First-principles data

Formula  System  Method  Remark  Enthalpy relative to the separated reactants at 298 K [kJ/mol]
the reactant complex of the gas-phase protolysis MoOF4 + N2H4 → MoO(NH2NH)F3 + HF  singlet  ωB97M-V//ωB97X-D3(BJ)  not checked against measurements  -97.1
reactant complex of the gas-phase reaction Mo(cyclo[CH2CHCHCHCHCHCH])(CO)2 + cyclo[NHSiH2NHSiH2] → MoH(cyclo[CH2CHCHCHCHCHCH])(cyclo[NSiH2NHSiH2])(CO)2  singlet; second reactant: a molecular model of a silazane ring of two Si; surface modeled: silicon nitride  PBE0-D3(BJ)//ωB97X-D3(BJ)  not checked against measurements; a structure keeps a stray imaginary mode  -124.9
reactant complex of the gas-phase reaction Hf(CH3O)3Cp + C6H5OH → Hf(OC6H5)(CH3O)2Cp + CH3OH  singlet; second reactant: a molecular model of a phenolic hydroxyl; surface modeled: an oxidised carbon mask, or a resist  PW6B95-D3(BJ)//ωB97X-D3(BJ)  not checked against measurements  -40.6
an intermediate of the gas-phase ligand exchange Ir(acac)(cod) + BH3 → IrH(cod) + BH2OC(CH3)(CHC(CH3)(O))  singlet, with both the old and the new bonds; acac: acetylacetonate, cod: 1,5-cyclooctadiene  PBE0-D3(BJ)//ωB97X-D3(BJ)  not checked against measurements  -106.4
an intermediate of the gas-phase ligand exchange WBr5 + BH3 → WHBr4 + BH2Br  doublet, with both the old and the new bonds  PW6B95-D3(BJ)//ωB97X-D3(BJ)  not checked against measurements; strong spin-orbit coupling is left out  -90.1
pre-reaction complex of the gas-phase oxidative addition RhCl(PF3) + H2O → RhH(OH)Cl(PF3)  triplet  ωB97M-V//ωB97X-D3(BJ)  not checked against measurements  -60.1
intermediate in the gas-phase ligand-exchange reaction Al(CH3)2Cl + AlI3 → Al(CH3)ClI + Al(CH3)I2  singlet, with both the old and the new bonds  r²SCAN-D4//ωB97X-D3(BJ)  not checked against measurements  -86.3
the reactant complex of the gas-phase ligand exchange MoO2Br2 + Al(CH3)2Cl → MoO2BrCl + Al(CH3)2Br  singlet  ωB97M-V//ωB97X-D3(BJ)  not checked against measurements  -71.9
intermediate in the gas-phase ligand-exchange reaction MoOCl3 + AlI3 → MoOCl2I + AlClI2  doublet, with both the old and the new bonds  PW6B95-D3(BJ)//ωB97X-D3(BJ)  not checked against measurements  -120.7
the product complex of the gas-phase ligand exchange Ti(N(CH3)2)3Cp + BH3 → TiH(N(CH3)2)2Cp + BH2N(CH3)2  singlet  r²SCAN-D4//ωB97X-D3(BJ)  not checked against measurements  -154.7
product complex for the gas-phase protonolysis reaction IrF6 + HCOOH → Ir(HCOO)F5 + HF  quartet  PW6B95-D3(BJ)//ωB97X-D3(BJ)  not checked against measurements; strong spin-orbit coupling is left out  16.5
the reactant complex of the gas-phase ligand exchange MoO2I2 + AlH(CH3)2 → MoH(O)2I + Al(CH3)2I  singlet  PBE0-D3(BJ)//ωB97X-D3(BJ)  not checked against measurements  -92.4
the reactant complex of the gas-phase ligand exchange MoO2Br2 + AlCl3 → MoO2BrCl + AlBrCl2  singlet  PW6B95-D3(BJ)//ωB97X-D3(BJ)  not checked against measurements  -97.5
an intermediate of the gas-phase ligand exchange Mo(CH2CHCH2)Cp(CO)2 + Al(CH3)3 → Mo(CH2CHCH2)(CH3)(CO)2 + Al(CH3)2Cp  singlet, with both the old and the new bonds  PBE0-D3(BJ)//ωB97X-D3(BJ)  not checked against measurements  79.0
the product complex of the gas-phase ligand exchange MoO2F2 + AlH3 → MoH(O)2F + AlH2F  singlet  PW6B95-D3(BJ)//ωB97X-D3(BJ)  not checked against measurements  -220.3
an intermediate of the gas-phase ligand exchange ScBr3 + BH3 → ScHBr2 + BH2Br  singlet, with both the old and the new bonds  PW6B95-D3(BJ)//ωB97X-D3(BJ)  not checked against measurements  -124.8
the product complex of the gas-phase ligand exchange WF6 + Al(CH3)2Cl → WClF5 + Al(CH3)2F  singlet  r²SCAN-D4//ωB97X-D3(BJ)  not checked against measurements  -42.9
intermediate of the gas-phase reaction Al(CH3CH(CH3)O)(CH3)2 + Si(OH)3(Si(OH)3) → Al(Si(OH)3)(CH3)2 + Si(OH)3(OCH(CH3)2)  singlet, whose only reacting bonds are the old Al-O and the new Si-O; second reactant: a molecular model of an oxygen vacancy, which is an Si-Si bond; surface modeled: silica  PW6B95-D3(BJ)//ωB97X-D3(BJ)  not checked against measurements  -78.7
reactant complex (RC) of the silylation CuCl(g) + SiHCl3(g) → Cu(SiCl3)(g) + HCl(g)  singlet  PW6B95-D3(BJ)//ωB97X-D3(BJ)  not checked against measurements  -77.6
reactant complex of the gas-phase ligand exchange MoO2F2 + SiH3N(CH3)2 → MoO2(N(CH3)2)F + SiH3F  singlet  r²SCAN-D4//ωB97X-D3(BJ)  not checked against measurements  -82.2
an intermediate of the gas-phase ligand exchange YCl3 + BH3 → YHCl2 + BH2Cl  singlet, with both the old and the new bonds  r²SCAN-D4//ωB97X-D3(BJ)  not checked against measurements  -126.4
gas-phase SnCl4···Al(C2H5)3 adduct formed prior to ligand exchange to Sn(C2H5)Cl3 and Al(C2H5)2Cl  singlet  PBE0-D3(BJ)//ωB97X-D3(BJ)  not checked against measurements  -26.1
pre-reactive complex for the protonolysis reaction NbF5 + N2H4 → Nb(NH2NH)F4 + HF in the gas phase  singlet  r²SCAN-D4//ωB97X-D3(BJ)  not checked against measurements  -124.7
pre-reaction complex of the gas-phase protolysis MoCl5 + (CH3)2NNH2 → Mo(CH3N(CH3)NH)Cl4 + HCl  doublet  PBE0-D3(BJ)//ωB97X-D3(BJ)  not checked against measurements  -106.8
the reactant complex of the gas-phase reaction WCl5 + SiH3NHSiH3 → W(N(SiH3)2)Cl4 + HCl  doublet; second reactant: a molecular model of an imide bridge; surface modeled: silicon nitride  r²SCAN-D4//ωB97X-D3(BJ)  not checked against measurements; strong spin-orbit coupling is left out  -65.8
reactant complex (RC) of HfCl4(g) + cyclo[OSiH2OSiH2OSiH2](g) → Hf(OSiH2OSiH2OSiH2Cl)Cl3(g)  singlet; second reactant: a molecular model of a siloxane ring of three Si; surface modeled: silica  PW6B95-D3(BJ)//ωB97X-D3(BJ)  not checked against measurements  -50.0
the product complex of the gas-phase oxygen transfer MoO2I2 + CO → MoOI2 + CO2  singlet  PW6B95-D3(BJ)//ωB97X-D3(BJ)  not checked against measurements; spin-contaminated  35.5
an intermediate of the gas-phase oxidative addition Rh(C2H4)Cp + SiH2Cl2 → Rh(SiH2Cl)(C2H4)CpCl  singlet, with both the old and the new bonds, off the path  PBE0-D3(BJ)//ωB97X-D3(BJ)  not checked against measurements  -69.4
gas-phase SiH3N(CH3)2···AlI3 adduct formed prior to ligand exchange to SiH2IN(CH3)2 and AlHI2  singlet  PBE0-D3(BJ)//ωB97X-D3(BJ)  not checked against measurements  -143.8
gas-phase Rh(CH2CHCH2)(CO)2···BH3 adduct formed prior to ligand exchange to RhH(CO)2 and BH2CH2CHCH2  singlet  ωB97M-V//ωB97X-D3(BJ)  not checked against measurements  -46.1
the product complex of the gas-phase ligand exchange AlH(CH3)2 + SiCl4 → AlH(CH3)Cl + SiCl3CH3  singlet  ωB97M-V//ωB97X-D3(BJ)  not checked against measurements  -131.1
exit-channel complex of the gas-phase Rh(CH2CHCH2)3 + SiHCl3 → Rh(CH2CHCH2)2(SiCl3) + CH3CHCH2 silylation  singlet  PW6B95-D3(BJ)//ωB97X-D3(BJ)  not checked against measurements  -124.3